Within HSE06@PBE, ordered Ge₀.₁₂₅Si₀.₈₇₅ [Amm2, no. 38] (at a pressure of 6 GPa) is found to have a calculated electronic band gap of 0.95 eV.

3C-SiC [F-43m] was studied in HSE06@PBE, where its calculated electronic band gap equals 2.26 eV. In the lab, it shows a band gap of 2.36 eV (3C, 300 K).

Within HSE06@PBE, Zn₄S₃O [Cm, no. 8] is found to have a calculated electronic band gap of 1.87 eV.

Within HSE06, RuAs2 [Pnnm] (on the lattice of RuP2) is found to have a calculated electronic band gap of 0.89 eV. In experiments on unstrained RuAs2 (Pnnm), the band gap is 0.8 eV.